| Formula | System | Theory | Remark | Result |
|---|---|---|---|---|
| InMe3 adsorbed on amorphous HfO2 with 6.7 OH per nm² | coverage 0.84 per nm², intact | RPA+rSE@PBEsol//r²SCAN+rVV10 | not checked against measurements; one small patch, and a learned potential made the glass | energy of adsorption, negative when adsorption is favorable -1.14 eV |
| pyridine adsorbed on amorphous SiO2 with 2.1 OSiMe3 and 2.1 OH per nm² | coverage 0.69 per nm², intact | r²SCAN+rVV10 | not checked against measurements; distant slab atoms move, so it may depend on the cell's size; one small patch, and a learned potential made the glass; the surface is metastable, as it has a lower form | energy of adsorption, negative when adsorption is favorable -0.81 eV |
| Ta(NMe2)5 adsorbed on bare α-Al2O3(0001) | coverage 0.73 per nm², intact | HSE06-D3//r²SCAN+rVV10 | not checked against measurements; partly dissociated, with a bond stretched by over 18%; at best metastable, as a reacted form is lower in r2SCAN+rVV10 | energy of adsorption, negative when adsorption is favorable -3.14 eV |
| BHCl2 adsorbed on the Ru(0001) surface | - | rev-vdW-DF2 | this method missed its lab check | E_ad (negative = bound) -2.15 eV; E_form (ref. HCl(g), BH3(g), H2(g)) -3.93 eV |
| HF on Si(110) terminated by one H atom per surface Si atom | coverage 0.80 per nm², intact | RPBE-D3//r²SCAN+rVV10 | not checked against measurements | energy of adsorption, negative when adsorption is favorable -0.12 eV |